[r²SCAN+rVV10] LaCuTeS (P21/c), (110) surface: surface energy = 0.75 J/m2
[r²SCAN+rVV10] NaSnN(0001) surface (P6₃mc) (remark: may be polar): surface energy = 0.90 J/m2
[r²SCAN+rVV10] PrBeN(111) surface (Cmcm): surface energy = 1.16 J/m2
[r²SCAN] ZnTiF6 (R-3), (01-12) surface: surface energy = 0.34 J/m2
[r²SCAN+rVV10] In₂GeTe(102) surface (I4̄2d): surface energy = 0.60 J/m2
[r²SCAN] ScNi5 (P6/mmm), (20-21) surface: surface energy = 2.18 J/m2
[r²SCAN] CaB₂C₂(101) surface (I4/mcm): surface energy = 1.49 J/m2
[r²SCAN] Zr₂Fe₃Si(101̄0) surface (P6₃/mmc): surface energy = 2.39 J/m2
[r²SCAN+rVV10] Y2Zr3Ge4 (P21/c), (001) surface: surface energy = 1.77 J/m2
[r²SCAN] La₂Rh₄In₃(021) surface (Cmce): surface energy = 1.16 J/m2
[rev-vdW-DF2] SbTe2 (P-3m1), (10-11) surface: surface energy = 0.34 J/m2
[r²SCAN] HoNiGa₄(100) surface (Cmcm), treated as non-magnetic: surface energy = 1.22 J/m2